First-principles data

Compound  Case  Functional  Mean Mg charge state from Bader partitioning, positive for electron loss [e]  Mean Hf charge state from Bader partitioning, positive for electron loss [e]  Mean Zr charge state from Bader partitioning, positive for electron loss [e]  Mean O charge state from Bader partitioning, positive for electron loss [e]
polar orthorhombic Hf0.5Zr0.5O2 (space group 29) with cation-site Mg at 6.25% and compensating O vacancies on 3.12% of the O sublattice  (111) film, in-plane biaxial strain -2%, a single quasi-random Hf15Zr15Mg2O62 configuration  r²SCAN+rVV10  1.77  2.72  2.68  -1.36